Calculated properties

Crystal, Theory, Length of the breaking C-H bond in the transition state [angstrom], Magnitude of the imaginary frequency at the transition state in the rigid-slab approximation [cm^-1], Total net Bader charge of the adsorbed species in the TS geometry [e], ZPE difference between transition state and initial state [eV]
decomposition of surface-bound CH2CHCHCH to surface-bound CH2CHCHC and hydrogen adatom on Ru(10-11), rev-vdW-DF2, 1.59, 798, -0.73, -0.12